Calculated properties

Crystal & Space group & System & Functional & Result & experimental value \\
\hline
spinel CdGa2O4 & Fd-3m & - & r2SCAN meta-GGA & lattice constant a 8.640 Å; density 6.505 g/cm³; mean distance to the nearest neighbour 2.033 Å & a = 8.57 Å (spinel), density 6.62 g/cm³ (spinel, X-ray density) \\
ditantalum pentoxide & Pmmn & ε_biax = +2.25% in the (001) plane & DFT (PBEsol) & lattice constant a 3.932 Å; lattice constant b 13.31 Å; lattice constant c 3.856 Å; density 7.274 g/cm³; mean distance to the nearest neighbour 1.960 Å; shortest distance from Ta to its first shell of neighbours 1.928 Å & unstrained Ta2O5 (rhombic): density 8.2 g/cm³ \\
Fe7Ni & C2/m & uniaxially strained by +1.6% along [100] & DFT (PBE) & lattice constant a 5.027 Å; lattice constant b 16.12 Å; lattice constant c 2.466 Å; density 7.942 g/cm³; mean distance to the nearest neighbour 2.464 Å; shortest distance from Ni to its first shell of neighbours 2.466 Å & - \\
AgLiTa2S6 & Cmmm & at a pressure of 1.5 GPa & r2SCAN meta-GGA & lattice constant a 9.122 Å; lattice constant b 9.140 Å; lattice constant c 4.735 Å; density 5.628 g/cm³; mean distance to the nearest neighbour 2.474 Å; shortest distance from Ta to its first shell of neighbours 2.368 Å & - \\